Simulation summary

| formula | space group | theory | remark | excess enthalpy over a mechanical mixture of P-4m2 Sn<sub>2</sub>GeSi and P-4m2 Sn<sub>2</sub>GePb [meV atom⁻¹] |
|---|---|---|---|---|
| Sn6Ge3PbSi2 | C2 | GGA-PBEsol | doubtful: it includes the strain energy of another functional's geometry | 4.646 |